When SnSi2O6 (space group C2) (uniaxial [100] strain of +3%) is calculated with PBEsol+D3, the wavenumber of the lowest-lying optical phonon at the Brillouin zone centre (negative if imaginary) is 131.6 cm⁻¹.
We ran AM05 on rock-salt PbTe (space group Fm-3m) and found that its theoretical lowest direct band-gap energy E_dir is 0.691 eV. When it is measured, the smallest direct gap is 0.32 eV (rocksalt, 300 K, direct).
When MgZn3S2Se2 (space group P3m1) (uniaxial [0001] strain of -2.25%) is calculated with DFT (PBE) (remark: without LO-TO splitting), the highest Γ-point phonon frequency is 373 cm⁻¹.
We ran optB88-vdW on InGa3Se3S (space group P3m1) and found that its directionally averaged hole effective mass (harmonic mean) is 0.217 m₀.
We ran DFT (PBE) on HfSi2C3 (space group P63mc) (on the lattice of TiSi2C3) (remark: doubtful) and found that its average high-frequency dielectric constant is 11.34 and its direction-averaged n(0) is 3.368.
When MgGeZn2O4 (space group P-42m) is calculated with SevenNet-0 (machine-learned potential), the wavenumber of the lowest-lying optical phonon at the Brillouin zone centre (negative if imaginary) is 32.86 cm⁻¹.
When ZrTaSiPb (space group Pmmm) (12 GPa) is calculated with PET-OMAD-S (machine-learned potential), the volume per atom is 17.9 Å^3/atom.
We ran PBE+D3(BJ) on GeS2 (space group P42/nmc) (-1.5% biaxial strain in the (001) plane) and found that its strain along the (001) plane normal is 1.415 %.
When a sheet of Sn2WCrS8 (+1.5% biaxial strain in its plane) is calculated with PET-OMat-S (machine-learned potential), the energy relative to the unstrained structure is 2.041 meV per atom and the average in-plane stress (tensile positive) is 0.821 N/m.
When HfGeSi2O8 (space group Immm) is calculated with MACE-MPA-0 (machine-learned potential), the wavenumber of the lowest-lying optical phonon at the Brillouin zone centre (negative if imaginary) is 88.63 cm⁻¹.
We ran DFT (PBEsol) on cubic perovskite CaHfO3 (remark: doubtful) and found that its directionally averaged hole effective mass (harmonic mean) is 1.232 m₀.
We ran DFT (r2SCAN) on SiGa (space group I-4m2) (remark: doubtful: it includes the strain energy of another functional's geometry) and found that its formation energy is 0.38 eV per atom.
When Pb2HfTiO6 (lead hafnium titanium oxide) (space group Fm-3m) (biaxially strained by +0.75% in the (001) plane) is calculated with DFT (PBEsol), the energy relative to the unstrained structure is 1.448 meV per atom and the average in-plane stress (tensile positive) is 2.661 GPa.
We ran DFT-LDA on fluoroperovskite CsCaF3 ((001) in-plane biaxial strain of +3%, no out-of-plane cell relaxation) (remark: doubtful) and found that its directionally averaged hole effective mass (harmonic mean) is 3.700 m₀.
When KSrLaWO6 (space group F-43m) is calculated with DFT (PBE) (remark: doubtful), the directionally averaged hole effective mass (harmonic mean) is 2.096 m₀.
We ran SevenNet-l3i5 (machine-learned potential) on L10 NiCu and found that its volume per atom is 11.2 Å^3/atom.
We ran SevenNet-l3i5+D3(BJ) (machine-learned potential) on LaBiAl2O6 (space group P4/nbm) and found that its ω_max(Γ) of the simulation cell is 749.9 cm⁻¹ and its total-energy difference E − E(ordered I-42m) is -2.039 meV per atom.
We ran MEAM (force field) on the Mn-Co compound MnCo3 (space group P4/mmm) ((001) in-plane biaxial strain of +2%, no out-of-plane cell relaxation) and found that its energy relative to the unstrained structure is 10.19 meV per atom and its average in-plane stress (tensile positive) is 6.964 GPa.
When NbWGeSi3 (space group Amm2) ((100) in-plane biaxial strain of +3.6%, no out-of-plane cell relaxation) is calculated with rev-vdW-DF2, the near-Fermi-level density of states (DOS, window half-width ≈ 0.2 eV) is 0.294 states/eV per atom.
When α-quartz SiO2 (space group P3221) (+0.75% biaxial strain in the (11-20) plane) is calculated with DFT (PBEsol), the average electron effective mass is 0.51 m₀. Experiment gives SiO2 (amorphous) an electron mass of 0.5 m_e (film, tunnelling effective mass, thermally grown thin oxide, Fowler-Nordheim tunnelling).
When a two-dimensional structure of Bi2Se2Te (-1.6% in-plane biaxial strain) is calculated with CHGNet 0.3.0 (machine-learned potential), the energy relative to the unstrained structure is 0.978 meV per atom and the average in-plane stress (tensile positive) is -0.279 N/m.
When GeMgO2 (space group P21/m) is calculated with DFT (PBEsol), the average high-frequency dielectric constant is 4.681 and the direction-averaged n(0) is 2.163.
When ScGaN2 (space group P4/mmm) (-1.6% uniaxial strain along [100]) is calculated with DFT-LDA, the energy relative to the unstrained structure is 3.310 meV per atom and the uniaxial stress (tension positive) is -6.577 GPa.
We ran DFT (PBE) on GeSiO4 (space group Cmmm) (biaxially strained by -0.8% in the (001) plane) and found that its energy relative to the unstrained structure is 1.631 meV per atom and its average in-plane stress (tensile positive) is -3.286 GPa.